Simulation summary

Q: What does LDA give for Y4Ti4Ga3Ge (I4mm, No. 107)?
A: The N(E) within ~0.4 eV of EF is 1.288 states/eV per atom and the maximum site-projected spin moment is 0.000 Bohr magnetons.